Within rev-vdW-DF2, the niobium molybdenum selenide NbMo2Se6 (Cm) is found to have a density of states N(E) averaged over approximately E_F ± 0.2 eV of 0.416 states/eV per atom.
A (100) thin film of magnesium silicide Mg3Si2 (about 8 Å thick, with Li for the outermost Mg) was studied in r²SCAN, where its density of states N(E) averaged over approximately E_F ± 0.2 eV equals 0.302 states/eV per atom.
Within GGA-PBEsol, a (010) thin film of intermetallic Pd5Ag (about 12 Å thick, with Au for the outermost Pd) is found to have a density of states N(E) averaged over approximately E_F ± 0.2 eV of 1.081 states/eV per atom.
Within BEEF-vdW, the (110) surface of LaCu2SnSb (P4/nmm) (6.6 Å film) is found to have a density of states N(E) averaged over approximately E_F ± 0.2 eV of 0.430 states/eV per atom.
the intermetallic IrCo2Ni2Al5 (110) surface (P4mm) (6.1 Å film) was studied in GGA-PBEsol, where its density of states N(E) averaged over approximately E_F ± 0.2 eV equals 0.561 states/eV per atom, its spin polarization around the Fermi energy equals -3.86 % and its largest local spin magnetic moment μ_spin equals 0.186 Bohr magnetons.
Within HSE, the intermetallic ScZr4In (010) surface (Cmmm) (14.1 Å film) is found to have a density of states N(E) averaged over approximately E_F ± 0.2 eV of 1.272 states/eV per atom.
The (110) surface of rock-salt InAs (Fm-3m) (4.0 Å film) was studied in HSE, where its density of states N(E) averaged over approximately E_F ± 0.2 eV equals 0.216 states/eV per atom.
Within GGA-PBEsol, intermetallic Rh3CuGa4 (I4/mmm) is found to have a density of states N(E) averaged over approximately E_F ± 0.2 eV of 0.304 states/eV per atom, an arithmetic mean of the Voigt and Reuss shear moduli of 60.85 GPa, a polycrystalline Young's modulus (Hill) of 163.9 GPa, a C11 of 254.3 GPa, a C12 of 127.7 GPa and a C13 of 157.3 GPa.
Within optPBE-vdW, the intermetallic HfTiMoNi (110) surface (P4mm) (4.5 Å film) (remark: doubtful) is found to have a density of states N(E) averaged over approximately E_F ± 0.2 eV of 1.160 states/eV per atom.
Within MS-B86bl, a (110) film of Zr2NbIn (about 12 Å thick, with Al for the outermost In) is found to have a density of states N(E) averaged over approximately E_F ± 0.2 eV of 1.147 states/eV per atom.
Within r2SCAN+SOC, the intermetallic ScZrRuIr (110) surface (F-43m) (6.8 Å film) (remark: doubtful) is found to have a density of states N(E) averaged over approximately E_F ± 0.2 eV of 0.773 states/eV per atom.
the intermetallic BaCaZn (010) surface (C2/m) (4.4 Å film) was studied in HSE, where its density of states N(E) averaged over approximately E_F ± 0.2 eV equals 1.197 states/eV per atom.